First-principles data

DFT (r2SCAN) gives VMn3Se6 (R-3) an a of 6.443 angstrom, a unit-cell parameter c of 17.46 angstrom, a density of 5.472 g/cm³, a mean NN distance of 2.553 angstrom, a min. Se–1NN distance of 2.548 angstrom and a longest Se–X distance (X = first-shell neighbor) of 2.630 angstrom.